Calculations on ScAgNiGa (F-43m, cubic) with hybrid DFT (HSE06) (remark: doubtful: it includes the strain energy of another functional's geometry) yield a ΔE relative to P63mc of 54.11 meV/atom. Calculations on InGeP (P3m1, trigonal) with hybrid DFT (HSE06) (remark: doubtful: it includes the strain energy of another functional's geometry) yield a ΔE relative to P63mc of -21.25 meV/atom. With non-SCC DFTB (tight binding), we obtain for SiC (P3m1, trigonal) a ΔE relative to P63mc of 1.12 meV/atom. Calculations on zinc-blende ZnS (F-43m) with Stillinger-Weber (force field) yield a ΔE relative to P63mc of -0.01 meV/atom. With PBEsol+D3(BJ), we obtain for InSeBr (P3m1, trigonal) (remark: doubtful: it includes the strain energy of another functional's geometry) a ΔE relative to P63mc of 0.46 meV/atom. Calculations on Te2Se (P63mc) (started as Cmc21) with PET-MAD-S 1.6 (machine-learned potential) (remark: doubtful: it includes the strain energy of another functional's geometry) yield a ΔE relative to P63mc of 0.03 meV/atom.